Simulation summary

Heusler Co2MnGa [Fm-3m, #225], point defect W_Mn, sublattice concentration 1/8 by DFT (LDA) → density of electronic states g(E) within roughly 0.4 eV on either side of the Fermi level 0.628 states/eV per atom, spin polarisation near the Fermi level 54.99 %, cell spin magnetic moment 31.09 Bohr magnetons, largest single-site spin moment (m_max) 2.688 Bohr magnetons
W4Mo3 [C2/m, #12], neutral point defect V_W (next to 3 Mo and 5 W), periodic cell with 28 atoms by DFT-HSE06 → density of electronic states g(E) within roughly 0.4 eV on either side of the Fermi level 0.398 states/eV per atom
RuB [Immm], Fe substituting for Ru, 6.25% Fe by DFT-r2SCAN → density of electronic states g(E) within roughly 0.4 eV on either side of the Fermi level 0.327 states/eV per atom
NbN [P-62m], neutral Nb vacancy (3-fold site), 36-atom cell by DFT (LDA) → density of electronic states g(E) within roughly 0.4 eV on either side of the Fermi level 0.234 states/eV per atom
Rh4NiZnIn2 [P4/mmm, #123] by r²SCAN+rVV10 → density of electronic states g(E) within roughly 0.4 eV on either side of the Fermi level 0.515 states/eV per atom, spin polarisation near the Fermi level -51.52 %, largest single-site spin moment (m_max) 1.145 Bohr magnetons
Sr2FeNiO6 [Fm-3m, #225] by WC → density of electronic states g(E) within roughly 0.4 eV on either side of the Fermi level 0.552 states/eV per atom, largest single-site spin moment (m_max) 2.675 Bohr magnetons
Ca2ScPd4Ge3 [P-4m2, #115], point defect Sb_Ge (8-fold site), 6.67% Sb-doped by DFT-r2SCAN → density of electronic states g(E) within roughly 0.4 eV on either side of the Fermi level 0.530 states/eV per atom
iron indium selenide [I-4, #82], point defect Bi_Fe, sublattice concentration 1/5 by DFT-PBEsol → density of electronic states g(E) within roughly 0.4 eV on either side of the Fermi level 0.332 states/eV per atom, spin polarisation near the Fermi level -95.71 %, cell spin magnetic moment 15 Bohr magnetons, largest single-site spin moment (m_max) 3.073 Bohr magnetons
Ca3Ag2Al7 [R-3m] by DFT-HSE06 → density of electronic states g(E) within roughly 0.4 eV on either side of the Fermi level 0.304 states/eV per atom
TaNb2C2 [R-3m, #166] by DFT-HSE06 → density of electronic states g(E) within roughly 0.4 eV on either side of the Fermi level 0.309 states/eV per atom
L12 Ni3Ge by r²SCAN+rVV10+SOC → density of electronic states g(E) within roughly 0.4 eV on either side of the Fermi level 0.647 states/eV per atom
Ni9SiSb2 [P4/mmm], neutral Si vacancy, 48-atom cell by DFT-r2SCAN → density of electronic states g(E) within roughly 0.4 eV on either side of the Fermi level 0.717 states/eV per atom